DFT results

HSE06+D3 predicts that monoclinic WMoS₂Se₂ [P2/m] has an average distance from W to its 6 nearest neighbors of 2.448 Å and an average distance from Mo to its 6 nearest neighbors of 2.447 Å.